Computed values

With r2SCAN, we obtain for glide on (110) with slip vector 1/2[1-11] in CuAl2 in I4/mcm, no. 140 (slip between atomic layers separated by 1.35 Å) (remark: not checked against measurements) an unstable stacking fault energy γ_usf with relaxation only normal to the slip plane of 1080 mJ/m², a normalised shear displacement at the peak of the γ-line, out-of-plane relaxation only of 0.42 and an ideal shear strength (atoms relaxed only normal to the slip plane) of 8.61 GPa.
Calculations on an excess Mg atom in a SiC:H dielectric with 42% H (defect charge 0, ensemble average over cells) with DD-PBE0 on r2SCAN geometries (remark: not checked against measurements; the glass is a bond-switching model) yield an activation barrier for moving 10 Å from the ground-state site of 2.50 eV.
With PBEsol, we obtain for Be-substituted m-phase ZrO2 (P21/c) with a Be cation fraction of 6.25% and a compensating O-vacancy fraction of 3.12% (zero external stress, random alloy modelled by one Zr30Be2O62 SQS) (remark: not checked against measurements) a one third of the trace of the optical dielectric tensor of 5.09.
Calculations on CaTiO3 perovskite containing 1 calcium vacancy and 1 oxygen vacancy per 8 formula units (minimum-energy configuration among those examined, symmetry P1, at zero applied stress) with r2SCAN+rVV10 (remark: not checked against measurements; functionals give different space groups) yield an ECoN(Ti) of 5.4, a largest deviation of Ti from its ideal lattice site of 0.23 Å and a largest deviation of O from its ideal lattice site of 0.70 Å.
Calculations on Al substituting for Nb in amorphous NbN (unweighted average over sites) with r2SCAN (remark: not checked against measurements; a learned potential made the glass) yield an E_sub (vs. bulk Al and bulk Nb) of 1.01 eV.
With r2SCAN+rVV10, we obtain for the reaction Hf(NMe2)4 → HfC8H24N4(H)* (in which the surface's O-H bond parts, with what it took from the surface in brackets; Hf(NMe2)4 = tetrakis(dimethylamido)hafnium) at a full inhibitor layer of methanesulfonic acid (bound by MeSO3H + OH* → CH3SO3* + H2O; 4.2 per nm²) on amorphous HfO2 film surface with an areal OH density of 6.7/nm² (1.19 nm² surface unit cell) (remark: one patch of a glass that a learned potential made; other bonds change too) a Bader charge of the reacting O atom at the transition state of -1.33 e, a Bader charge of the reacting H atom at the transition state of 0.57 e and a Bader charge of the reacting N atom at the transition state of -1.21 e.
With r2SCAN with a full core hole, we obtain for an O atom (neighbours Zn at 1.90 Å (which has 3 O), Ga at 1.93 Å (5 O), In at 2.16 Å (4 O); 2.15 Å from the defect) at an O vacancy (charge +2; the missing O was bonded to 1 In and 3 Zn; nearest metals In at 1.6 Å, Zn at 2.5 Å, Zn at 2.5 Å, Zn at 2.7 Å and Ga at 3.0 Å) in amorphous multicomponent oxide with In, Ga and Zn cations in a mole ratio of 1:1:4 (smeared by 1 eV, energy axis anchored to the peak position measured for ZnO) (remark: not checked against measurements; a learned potential made the glass) a peak absorption cross section at the oxygen K edge (1st peak out of 5) of 0.97 Mb, a peak absorption cross section at the oxygen K edge (2nd peak out of 5) of 0.67 Mb, an O K-edge XANES intensity at the top of peak 3 of 5 (as a cross section) of 0.71 Mb, an absolute height of the 4th of 5 oxygen K-edge XAS peaks of 0.53 Mb and an absolute height of the 5th of 5 oxygen K-edge XAS peaks of 0.56 Mb.
With r2SCAN, we obtain for (Ca, Zr)-codoped w-AlN with Ca on 12.5% and Zr on 12.5% of cation sites (0 GPa, one Al36Ca6Zr6N48 quasirandom supercell, spatially uniform +P to −P switching through P6_3/mmc) (remark: not checked against measurements) an activation barrier for ferroelectric switching of 180.0 meV per formula unit, a reaction energy of polarization switching, E_final − E_initial, without dopant rearrangement of -9.2 meV per formula unit and a spontaneous polarization P_s (half the switched charge along c) of 115.4 μC/cm2.